a free-standing (100) film of 8 cation layers cut from tetragonal (P42/nmc) ZrO2, indexed on a 3.6 × 3.6 × 5.2 Å cell, 2×1 cell, bare by r2SCAN+rVV10 (remark: this method missed its lab check; it may have no barrier to the lower form; only metastable) -> relative change in interlayer spacing from the bulk value for cation layers 1 and 2 (layer 1 at the face with the higher vacuum level) -10.3 %, relative change in interlayer spacing from the bulk value for cation layers 2 and 3 (layer 1 at the face with the higher vacuum level) 8.3 %, relative change in interlayer spacing from the bulk value for cation layers 3 and 4 (layer 1 at the face with the higher vacuum level) -2.0 %, relative change in interlayer spacing from the bulk value for cation layers 4 and 5 (layer 1 at the face with the higher vacuum level) 2.8 %, relative change in interlayer spacing from the bulk value for cation layers 5 and 6 (layer 1 at the face with the higher vacuum level) -2.9 %, relative change in interlayer spacing from the bulk value for cation layers 6 and 7 (layer 1 at the face with the higher vacuum level) 9.5 %